Compound & Space group & Theory & net magnetization [μB/atom] \\
\hline
Li3Be2O2F3 & P-3m1 & DFT-r2SCAN & 0.0 \\
LaNiBN & P4/nmm & DFT-PBE & 0.0 \\